First-principles data

compound	case	theory	surface energy [J/m²]
CsCl-type ScIr	(110)-oriented surface, 11.3 Å thick film	PBEsol	2.0